[mBEEF] Zr4AgGa (I422), ε_[100] = -2.4%, uniaxial: calculated band gap = 0.0 eV
[DFT (PBEsol)] Ba6PtAg (Amm2) (remark: without LO-TO splitting): top optical phonon = 97 cm-1
[r2SCAN meta-GGA] In2Ga2As3Sb (P3m1), (0001) in-plane biaxial strain of +1%: lowest optical phonon at the zone centre (negative if imaginary) = 31.30 cm⁻¹
[DFT (PBEsol)] LaRhBiO6 (P312): volume = 14 Å³/atom
[PET-OMAD-S (machine-learned potential)] YLuNbAsO8 (I-4m2): bulk modulus = 120 GPa
[rVV10] Hf2ZrS4Te2 (P3m1): lattice constant a = 3.775 Å, lattice constant c = 18.63 Å, density = 6.006 g/cm³, mean distance to the nearest neighbour = 2.653 Å
[rev-vdW-DF2] Ru2CuAl (P4/mmm): density of states within about 0.2 eV of the Fermi level = 0.801 states/eV per atom
[r2SCAN meta-GGA] TaAl2 (P6/mmm): volume = 16 Å³/atom
[PBEsol+U] Cu3N (Pm-3m), (001) in-plane biaxial strain of +2.25%: energy relative to the unstrained cell = 11.32 meV/atom, mean in-plane stress, positive in tension = 5.911 GPa
[r2SCAN+rVV10] ScIn2N3 (P-3m1), (0001) in-plane biaxial strain of -1.5%: volume = 12 Å³/atom
[MACE-MPA-0 (machine-learned potential)] CaAl2TiO6 (R3): energy of formation = -3.1 eV/atom
[HSEsol] ZrNbV2Ge2 (P4mm): bulk modulus = 193 GPa
[r2SCAN meta-GGA] HfInSe (P4/nmm): resistivity times mean free path, ρλ (along c) = 64.65 10⁻¹⁶ Ω m²
[MGGAC] TaV2W3C3 (P3m1): density of states within about 0.2 eV of the Fermi level = 0.387 states/eV per atom
[rigid-ion Morse (force field)] GeSi3O8 (Cmmm): volume = 9 Å³/atom
[PET-OMAD-S (machine-learned potential)] In4AlSbP4 (Imm2): bulk modulus = 62 GPa